r²SCAN run on MgZn3SeTe3 (R3m) finished: lattice constant a = 4.301 Å, c-axis lattice parameter = 42.04 Å
r²SCAN run on ordered Mg0.5Cd0.25Zn0.25S (P3m1) finished: lattice constant a = 3.987 Å, c-axis lattice parameter = 26.19 Å
PBEsol run on Zr2Nb, slab cut parallel to the (100) plane, about 8 Å thick finished: lattice constant a = 3.308 Å, lattice parameter b = 11.30 Å, average nearest-neighbor distance ⟨dNN⟩ = 2.857 Å, thickness d from the bottommost to the topmost atom = 6.462 Å
PBEsol run on Rh5Co7 (P3m1) finished: lattice constant a = 2.598 Å, c-axis lattice parameter = 24.61 Å
PBEsol run on UNiAs2 (P4/nmm) finished: lattice constant a = 3.900 Å, c-axis lattice parameter = 8.984 Å
r²SCAN run on Pt8PdAl2 (C2/m) finished: lattice constant a = 14.01 Å, lattice parameter b = 3.918 Å, c-axis lattice parameter = 6.264 Å, density = 17.41 g/cm^3, average nearest-neighbor distance ⟨dNN⟩ = 2.619 Å, conventional unit cell angle β = 107.2 deg
r²SCAN run on Ti3Nb3Ir2 (R32) finished: lattice constant a = 7.161 Å, c-axis lattice parameter = 8.782 Å
r²SCAN run on Mg5YPt (Cmcm), Ni_Pt, 1 in 6 finished: lattice constant a = 4.280 Å, lattice parameter b = 10.05 Å, c-axis lattice parameter = 14.26 Å, mean distance between the dopant and its 9 nearest neighbours = 2.805 Å, volume change per atom = -0.489 %